Simulation summary

compound; symmetry; system; method; result; experiment
nickel tungsten oxide; P2/c; spin-polarized, FM; HSE06; computed band gap 3.2 eV; NiWO4 (wolframite, P2/c): band gap 2.97 eV
cubic CsO4Cl; -; ε_[110] = -1%, uniaxial; LDA; mean electron effective mass 0.58 electron masses; -
ordered SnS0.5Se1.5; C2; -; PBEsol; mean electron effective mass 0.18 electron masses; -
cubic Laves phase yttrium dialuminide; -; -; PET-OMAD-S (machine-learned potential); volume 20 Å³ per atom; -